DFT results

* OH-terminated wz-CoO(0001), 5.7 bridge-bonded OH per nm², a model for cobalt's native oxide, reaction O-H* + MoO2Cl2 → O-MoO2Cl* + HCl at a full inhibitor layer of butylphosphonic acid (bound by BuPO3H2 → PC4H10O3* + H*; 2.8 per nm²), less one molecule per cell,, 1.40 nm² periodic slab model: r2SCAN+rVV10 d$_{TS}$(H–Cl), reacting atoms 1.52 Å, d$_{TS}$(Mo–O), reacting atoms 1.88 Å, d$_{TS}$(O–H), reacting atoms 1.25 Å, d$_{TS}$(Mo–Cl), reacting atoms 3.19 Å
* non-crystalline HfO$_{2}$ with 6.7 surface OH groups per square nanometer, diethylzinc adsorbed on a full inhibitor layer of (dimethylamino)trimethylsilane (bound by SiMe3(NMe2) + H* → SiC3H9* + C2H7N; 2.5 per nm²), 1.19 nm² periodic slab model: HSE06-D3(BJ)//r2SCAN+rVV10 (remark: not checked against measurements; one patch of a glass that a learned potential made) molecular adsorption energy (negative if bound) -0.66 eV
* W(110), with half a layer of O in threefold hollows (2×1), reaction Ru(EtCp)2 → C14H17Ru* + H* (by C-H scission, on the surface's metal atoms; Ru(EtCp)2 = bis(ethylcyclopentadienyl)ruthenium), 1.13 nm² cell: r2SCAN+rVV10 (remark: this method missed its lab check on barriers) reaction barrier from the adsorbed state 0.55 eV, E$_{TS}$ relative to the separated reactants -0.49 eV
* non-crystalline Ta$_{2}$O$_{5}$ with 4.7 surface OH groups per square nanometer, reaction O-H* + MoCl5 → O-MoCl4* + HCl at a full inhibitor layer of ethanol (bound by EtOH + OH* → C2H5O* + H2O; 4.7 per nm²), less one molecule per cell,, 1.27 nm² surface unit cell, gas-phase pressure of 10 Pa: transition-state theory on optB88-vdW//r2SCAN+rVV10 (remark: not checked against measurements; a surface atom is drawn up, over an unknown barrier; from a constrained structure, not a true saddle; one patch of a glass that a learned potential made; the inhibitors move aside, over an unknown barrier; the slab has a lower form; the top may be a constrained point on the way into the layer; with estimated vibrations) Arrhenius activation energy for reaction from the adsorbed state (400 °C) 0.95 eV, log10 of the back-reaction rate constant in s⁻¹ at 400 °C 5.5, log10 γ (γ = reaction probability per collision) at 400 °C -1.7
* clean (0001) facet of Ru, reaction Cu(hfac)2 → Cu(hfac)* + hfac* (Cu(hfac)2 = bis(hexafluoroacetylacetonato)copper), 1.57 nm² surface unit cell, gas-phase pressure of 10 Pa: transition-state theory on rev-vdW-DF2//r2SCAN+rVV10 (remark: this method missed its lab check on sticking probabilities; a higher saddle may lie on the way; an unconfirmed saddle; crowded by its periodic images; the adsorbed molecule has a nearly broken bond; with estimated vibrations) log10(k/s⁻¹) from the adsorbed state at 250 °C 5.7
* clean TiN(100), Mo(CO)6 adsorbed on a full inhibitor layer of butylphosphonic acid (bound by BuPO3H2 → PC4H10O3* + ½ H2; 5.6 per nm²), less one molecule per cell,, 1.78 nm² periodic slab model: r2SCAN+rVV10 (remark: not checked against measurements; its electronic state is in doubt) molecular adsorption energy (negative if bound) -0.58 eV
* Al$_{2}$O$_{3}$ (amorphous, 7.2 surface F per nm²), reaction Mo(PhEt)2 → Mo(PhEt)* + PhEt (Mo(PhEt)2 = bis(ethylbenzene)molybdenum), 2.22 nm² surface unit cell, gas-phase pressure of 10 Pa: transition-state theory on r2SCAN+rVV10 (remark: not checked against measurements; a structure isn't fully relaxed; one patch of a glass that a learned potential made; the slab has a lower form) Arrhenius activation energy for desorption of the gaseous product at 250 °C 0.56 eV, lg(A/s⁻¹), desorption of the gaseous product, T = 250 °C 17.3, log10 k in s⁻¹ for the product desorption step at 250 °C 11.9
* clean (111) facet of Cu, reaction [CH3O3S]* + Ru(tmm)(CO)3 → [CH3O3S]Ru(tmm)(CO)2* + CO (Ru(tmm)(CO)3 = tricarbonyl(trimethylenemethane)ruthenium) at a full inhibitor layer of methanesulfonic acid (bound by MeSO3H → CH3SO3* + ½ H2; 5.4 per nm²), 1.48 nm² surface unit cell, gas-phase pressure of 10 Pa: transition-state theory on rev-vdW-DF2//r2SCAN+rVV10 (remark: not checked against measurements; an unconfirmed saddle; the reference layer relaxed to a lower form; with estimated vibrations) log10(k/s⁻¹) from the adsorbed state at 250 °C -5.8, log10 γ (γ = reaction probability per collision) at 250 °C -20.4